| Compound | System | Theory | Remark | Result |
|---|---|---|---|---|
| Cu(111) (clean surface) | reaction Hf(NMe2)4 → C8H23HfN4* + H* (by C-H scission; Hf(NMe2)4 = tetrakis(dimethylamido)hafnium) at a full inhibitor layer of octylphosphonic acid (bound by OctPO3H2 → PC8H18O3* + ½ H2; 5.4 per nm²), 1.48 nm² cell | rev-vdW-DF2//r2SCAN+rVV10 | not checked against measurements; a structure isn't fully relaxed; a surface atom is drawn up, over an unknown barrier; from a constrained structure, not a true saddle; its electronic state is in doubt; the inhibitors move aside, over an unknown barrier | apparent barrier (transition state vs. separated reactants) 4.66 eV; barrier height measured from the adsorbed state 5.13 eV |
| chlorinated monoclinic HfO2(-111), with 2.3 terminal Cl and 6.9 bridging Cl per nm² | MoO2Cl2 adsorbed, 1.31 nm² cell | r2SCAN+rVV10 | not checked against measurements; includes the strain of a crowded layer | molecular ΔE_ads (negative for binding) -0.47 eV |
| amorphous SiO2 with 4.1 F per nm² | reaction F* + MoOCl4 → MoOFCl4* (bound by one of its O in the place of that F), 1.45 nm² cell | rev-vdW-DF2//r2SCAN+rVV10 | not checked against measurements; one patch of a glass that a learned potential made; the slab has a lower form | ΔE, separated reactants → adsorbed products 0.15 eV |
| bare TiN(100) surface | reaction RuO4 → RuO3* + O* at a full inhibitor layer of octylphosphonic acid (bound by OctPO3H2 → PC8H18O3* + ½ H2; 5.0 per nm²), 1.78 nm² cell | r2SCAN+rVV10 | not checked against measurements; its electronic state is in doubt; other bonds change too | ΔE, separated reactants → adsorbed products -3.45 eV |
| Ru(0001) (clean surface) | reaction [C4H10O3Si]H* + HfCp(NMe2)3 → [C4H10O3Si]Hf(C5H5)(NMe2)2* + HNMe2 (HfCp(NMe2)3 = (cyclopentadienyl)tris(dimethylamido)hafnium) at a full inhibitor layer of butyltrihydroxysilane (bound by Si(nBu)(OH)3 → SiC4H11O3* + ½ H2; 5.1 per nm²), less one molecule per cell,, 1.57 nm² cell, gas at 10 Pa | transition-state theory on optB88-vdW//r2SCAN+rVV10 | not checked against measurements; a product has no bond to the surface, and might desorb; an unconfirmed saddle; the reference layer relaxed to a lower form; with estimated vibrations | log10 of the reverse rate constant in s⁻¹ at 250 °C 6.9 |
| bare W(110) | reaction MoCl5 → MoCl4* + Cl* at a full inhibitor layer of butanethiol (bound by BuSH → C4H9S* + ½ H2; 6.1 per nm²), 1.48 nm² cell, gas at 10 Pa | transition-state theory on r2SCAN+rVV10 | not checked against measurements; each molecule is taken to wait as the bound ion; from a constrained structure, not a true saddle; the adsorbed precursor is ionized, so this holds only at about one per cell; the final products' energy is unknown; the inhibitors move aside, over an unknown barrier; the top may be a constrained point on the way into the layer; with estimated vibrations | log10 of the net rate per site in s⁻¹ at 250 °C, ignoring competing reactions -20.7; log10 of the net rate per site in s⁻¹ at 400 °C, ignoring competing reactions -15.1; log10 of the net rate per site in s⁻¹ at 550 °C, ignoring competing reactions -12.5 |